We ran DFT (r2SCAN) on the (210) face of cubic beryllia (Pa-3) and found that its γ_surf is 0.18 J/m².